Calculated properties

r2SCAN gives Sc3Mo in Pnma an average Bader volume of Sc of 14.8 Å3 and an average Bader volume of Mo of 44.1 Å3.
r2SCAN+rVV10 gives Pt2Bi3Te in P2_1 an average Bader volume of Pt of 23.4 Å3, an average Bader volume of Bi of 25.7 Å3 and an average Bader volume of Te of 27.2 Å3.